{"formula": "KBa2IO6", "sg": "#148", "xc": "r²SCAN + SOC", "spin-orbit-induced spin splitting in the valence band [meV]": 0.00, "k-linear spin-splitting coefficient of the valence band [eV Å]": 0.00, "CB spin splitting [meV]": 0.00, "conduction-band spin-splitting coefficient α [eV Å]": 0.00}
{"formula": "lithium antimony hexafluoride", "sg": "#148", "xc": "r²SCAN + SOC", "spin-orbit-induced spin splitting in the valence band [meV]": 0.00, "k-linear spin-splitting coefficient of the valence band [eV Å]": 0.00, "CB spin splitting [meV]": 0.00, "conduction-band spin-splitting coefficient α [eV Å]": 0.00}
{"formula": "Na2CeGeSe4", "sg": "#10", "xc": "r²SCAN + SOC", "spin-orbit-induced spin splitting in the valence band [meV]": 0.00, "k-linear spin-splitting coefficient of the valence band [eV Å]": 0.00, "CB spin splitting [meV]": 0.00, "conduction-band spin-splitting coefficient α [eV Å]": 0.00}
{"formula": "AgBi2CuSe4", "sg": "#31", "xc": "r²SCAN + SOC", "spin-orbit-induced spin splitting in the valence band [meV]": 35, "CB spin splitting [meV]": 120}
{"formula": "LaNiN3", "sg": "C2/m", "xc": "r²SCAN + SOC", "spin-orbit-induced spin splitting in the valence band [meV]": 0.00, "k-linear spin-splitting coefficient of the valence band [eV Å]": 0.00, "CB spin splitting [meV]": 0.00, "conduction-band spin-splitting coefficient α [eV Å]": 0.00}
{"formula": "CsBi2CuS4", "sg": "#36", "xc": "r²SCAN + SOC", "spin-orbit-induced spin splitting in the valence band [meV]": 0.00, "CB spin splitting [meV]": 28, "conduction-band spin-splitting coefficient α [eV Å]": 0.77}
{"formula": "BaNi2S3", "sg": "#92", "xc": "r²SCAN + SOC", "spin-orbit-induced spin splitting in the valence band [meV]": 0.00, "CB spin splitting [meV]": 3}
{"formula": "Sr2GaPaO6", "sg": "#14", "xc": "r²SCAN + SOC", "spin-orbit-induced spin splitting in the valence band [meV]": 0.00, "k-linear spin-splitting coefficient of the valence band [eV Å]": 0.00, "CB spin splitting [meV]": 0.00, "conduction-band spin-splitting coefficient α [eV Å]": 0.00}
{"formula": "niobium(III) bromide", "sg": "#2", "xc": "r²SCAN + SOC", "spin-orbit-induced spin splitting in the valence band [meV]": 0.00, "k-linear spin-splitting coefficient of the valence band [eV Å]": 0.00, "CB spin splitting [meV]": 0.00, "conduction-band spin-splitting coefficient α [eV Å]": 0.00}
{"formula": "Ra2ScO3Cl", "sg": "#129", "xc": "r²SCAN + SOC", "spin-orbit-induced spin splitting in the valence band [meV]": 0.00, "k-linear spin-splitting coefficient of the valence band [eV Å]": 0.00, "CB spin splitting [meV]": 0.00, "conduction-band spin-splitting coefficient α [eV Å]": 0.00}
{"formula": "KCaBiBr6", "sg": "P-31c", "xc": "r²SCAN + SOC", "spin-orbit-induced spin splitting in the valence band [meV]": 0.00, "k-linear spin-splitting coefficient of the valence band [eV Å]": 0.00, "CB spin splitting [meV]": 0.00, "conduction-band spin-splitting coefficient α [eV Å]": 0.00}
{"formula": "CdBrCl", "sg": "#160", "xc": "r²SCAN + SOC", "spin-orbit-induced spin splitting in the valence band [meV]": 0.00, "CB spin splitting [meV]": 0.00, "conduction-band spin-splitting coefficient α [eV Å]": 0.14}
{"formula": "C5H5Cs", "sg": "Pnma", "xc": "r²SCAN + SOC", "spin-orbit-induced spin splitting in the valence band [meV]": 0.00, "k-linear spin-splitting coefficient of the valence band [eV Å]": 0.00, "CB spin splitting [meV]": 0.00, "conduction-band spin-splitting coefficient α [eV Å]": 0.00}
{"formula": "CuGa2Se3Cl", "sg": "#8", "xc": "r²SCAN + SOC", "spin-orbit-induced spin splitting in the valence band [meV]": 0.00, "CB spin splitting [meV]": 0.00, "conduction-band spin-splitting coefficient α [eV Å]": 0.18}
{"formula": "Ca3AlP3", "sg": "P-1", "xc": "r²SCAN + SOC", "spin-orbit-induced spin splitting in the valence band [meV]": 0.00, "k-linear spin-splitting coefficient of the valence band [eV Å]": 0.00, "CB spin splitting [meV]": 0.00, "conduction-band spin-splitting coefficient α [eV Å]": 0.00}
{"formula": "RbV3O8", "sg": "#11", "xc": "r²SCAN + SOC", "spin-orbit-induced spin splitting in the valence band [meV]": 0.00, "k-linear spin-splitting coefficient of the valence band [eV Å]": 0.00, "CB spin splitting [meV]": 0.00, "conduction-band spin-splitting coefficient α [eV Å]": 0.00}